DFT results

The (010) surface of orthorhombic InS in Pnnm (5.3 Å film) was studied in WC (remark: doubtful: it includes the strain energy of another functional's geometry), where its surface formation energy equals 0.6 J/m^2.

A (100) slab of PtPdSi2 in Pmn21 (5.3 Å film) was studied in PET-OMat-S (machine-learned potential), where its surface formation energy equals 1.3 J/m^2.

A (010) slab of ordered In0.5Ga0.5N in R-3m (7.9 Å film) was studied in MACE-MPA-0 (machine-learned potential), where its surface formation energy equals 1.3 J/m^2.

The (11-20) surface of InGaNSb in P3m1 (5.8 Å film) was studied in GGA-PBEsol, where its surface formation energy equals 0.4 J/m^2.

Within LDA, a (001) slab of W2MoSi6 in C222 (19.8 Å film) (remark: doubtful: it includes the strain energy of another functional's geometry) is found to have a surface formation energy of 2.3 J/m^2.

Within WC, a (11-20) slab of CoPd in R-3m (8.0 Å film) (remark: doubtful: it includes the strain energy of another functional's geometry) is found to have a surface formation energy of 2.0 J/m^2.

Within EAM (force field), a (001) slab of alpha-Fe (4.2 Å film) is found to have a surface formation energy of 2.5 J/m^2. As measured, Fe (Im-3m) has a mean surface energy of 1.95 J/m² (in ultra high vacuum or helium).

A (010) slab of TiW in Cmmm (6.8 Å film) was studied in PET-OMat-S (machine-learned potential), where its surface formation energy equals 2.2 J/m^2.

Within GGA-PBE, a (11-20) slab of MnNiSeTe in P3m1 (3.9 Å film) (remark: doubtful) is found to have a surface formation energy of 0.1 J/m^2.

Within r2SCAN+rVV10, a (110) slab of TiZrCN in P4/mmm (6.7 Å film) (remark: doubtful: it includes the strain energy of another functional's geometry) is found to have a surface formation energy of 1.6 J/m^2.

A (0001) slab of GaAlO3 in R-3 (8.8 Å film) was studied in PET-MAD-S 1.6+D3(BJ) (machine-learned potential), where its surface formation energy equals 1.5 J/m^2.

Within PET-OMat-S (machine-learned potential), a (001) slab of CoCu2 in I4/mmm (16.5 Å film) is found to have a surface formation energy of 1.6 J/m^2.